Computed values

Compound; Case; Method; Remark; Result
c-Si (Fd-3m) containing 1.5×10²¹ V atoms per cm³ on lattice sites (3.12 at.%); non-SOC calculation, ordered array of neutral impurities, host at its undoped r2SCAN lattice constants; r²SCAN; not checked against measurements; calculated band gap of the pristine host 0.779 eV
Mg-doped 4H-SiC (P6₃mc, 1.56% of C sites substituted, 7.6×10²⁰ cm⁻³); neutral dopants in a periodic supercell, hexagonal site with 4 Si neighbours, lattice fixed at the undoped host's r2SCAN values, site symmetry m, without spin-orbit coupling; TASK on r2SCAN geometries; not checked against measurements; calculated band gap of the pristine host 2.955 eV
Ce_Sn-doped Zn2SnO4 (P4122) at 12.5% site fraction, 1.5×10²¹ Ce/cm³; non-SOC calculation, ordered array of neutral impurities, host at its undoped r2SCAN lattice constants; r²SCAN; not checked against measurements; "calculated band gap of the pristine host 2.006 eV; calculated HOMO–LUMO gap of the doped supercell over the sampled k-points 2.173 eV"
SiGe (F-43m) with Mn on 3.12% of the Si sites (7.3×10²⁰ cm⁻³); ordered alloy, periodic array of neutral dopants, at the undoped r2SCAN lattice, no spin-orbit coupling; HSE06 on r2SCAN geometries; not checked against measurements; calculated band gap of the pristine host 1.091 eV
2H-MoS2 (P63/mmc) substitutionally doped with tellurium to 3.7×10²⁰ cm⁻³ (1% of the sulfur sites); bulk layered host at its undoped r2SCAN+rVV10 lattice constants, regularly spaced neutral dopants, without spin-orbit effects; LAK on r2SCAN+rVV10 geometries; not checked against measurements; "calculated band gap of the pristine host 1.080 eV; calculated HOMO–LUMO gap of the doped supercell over the sampled k-points 1.064 eV"
Ge-doped AlN (P63mc, 1.39% of Al sites substituted, 6.7×10²⁰ cm⁻³); non-SOC calculation, ordered array of neutral impurities, host at its undoped r2SCAN lattice constants; LAK on r2SCAN geometries; not checked against measurements; "calculated band gap of the pristine host 5.366 eV; calculated HOMO–LUMO gap of the doped supercell over the sampled k-points 0.888 eV"
Fd-3m Ge with [Se_Ge] = 1.4×10²¹ cm⁻³ (3.12% of lattice sites); periodic dopants in the neutral charge state, undoped r2SCAN lattice vectors, spin-orbit effects omitted, bottom of the conduction band taken at L; HSE06 on r2SCAN geometries; "not checked against measurements; the band edge that is followed isn't the host's outermost in this method"; calculated band gap of the pristine host 0.733 eV
SiGe (F-43m) with V on 1.56% of the Si sites (3.7×10²⁰ cm⁻³); ordered alloy, periodic array of neutral dopants, at the undoped r2SCAN lattice, no spin-orbit coupling; TASK on r2SCAN geometries; not checked against measurements; calculated band gap of the pristine host 1.105 eV
O-doped BAs (F-43m, 3.12% of As sites substituted, 1.1×10²¹ cm⁻³); ordered uncharged dopants of point symmetry mm2, r2SCAN-optimized lattice of the undoped material, spin-orbit effects ignored; TASK on r2SCAN geometries; not checked against measurements; calculated band gap of the pristine host 1.579 eV
SnO2 (P42/mnm) heavily doped with I to 1.1×10²¹ cm⁻³ (2.08% substitution of O); periodic array of neutral dopants, undoped r2SCAN lattice, site symmetry m, no SOC; r²SCAN; not checked against measurements; calculated band gap of the pristine host 1.787 eV
CdTe (F-43m) with As on 6.25% of the Te sites (9.0×10²⁰ cm⁻³); periodic array of neutral dopants, at the undoped r2SCAN+rVV10 lattice, no spin-orbit coupling; TASK on r2SCAN geometries; not checked against measurements; calculated band gap of the pristine host 1.981 eV
3C-SiC (space group F-43m) doped with 1.5×10²¹ cm⁻³ Zn occupying 3.12% of the Si sites; non-SOC calculation, ordered array of neutral impurities, host at its undoped r2SCAN lattice constants; r²SCAN; not checked against measurements; calculated band gap of the pristine host 1.720 eV
4H-SiC (P63mc) with Zn on 6.25% of the Si sites (3.0×10²¹ cm⁻³); periodic array of neutral dopants, site beside 4 C (hexagonal), at the undoped r2SCAN lattice, site symmetry 3m, no spin-orbit coupling; HSE06 on r2SCAN geometries; not checked against measurements; calculated band gap of the pristine host 3.137 eV
MgZnO2 (space group 26, Pmc2₁) with an Al concentration of 6.6×10²⁰ cm⁻³ on Mg sites (3.12% of them); ordered-alloy model without spin-orbit coupling, periodic arrangement of neutral dopant atoms, undoped bulk r2SCAN cell dimensions; r²SCAN; not checked against measurements; calculated band gap of the pristine host 2.659 eV
ZnO (hexagonal, P63mc) with 2.78% As occupancy on the Zn site (1.2×10²¹ cm⁻³); periodic array of neutral dopants, undoped r2SCAN lattice, site symmetry m, no SOC; TASK on r2SCAN geometries; not checked against measurements; calculated band gap of the pristine host 2.069 eV
anatase TiO2 (I41/amd) with F on 1.56% of the O sites (9.1×10²⁰ cm⁻³); periodic array of neutral dopants, at the undoped r2SCAN lattice, no spin-orbit coupling; r²SCAN; not checked against measurements; calculated band gap of the pristine host 2.548 eV
Zn-doped Ge (Fd-3m, 6.8×10²⁰ cm⁻³, 1.56 at.% substitutional Zn); periodic dopants in the neutral charge state, undoped r2SCAN lattice vectors, spin-orbit effects omitted, bottom of the conduction band taken at L; HSE06 on r2SCAN geometries; "not checked against measurements; the band edge that is followed isn't the host's outermost in this method"; calculated band gap of the pristine host 0.734 eV
V-doped ZnO (P63mc, 1.39% of Zn sites substituted, 5.9×10²⁰ cm⁻³); non-SOC calculation, ordered array of neutral impurities, host at its undoped r2SCAN lattice constants; TASK on r2SCAN geometries; not checked against measurements; calculated band gap of the pristine host 2.066 eV
InGaZnO4:B (R3m, 25% substitution on the Zn site, [B] = 3.1×10²¹ cm⁻³); host crystal with unmixed Ga and Zn layers at its undoped r2SCAN lattice constants, regularly spaced neutral dopants on sites with mirror symmetry only, without spin-orbit effects; LAK on r2SCAN geometries; not checked against measurements; calculated band gap of the pristine host 1.981 eV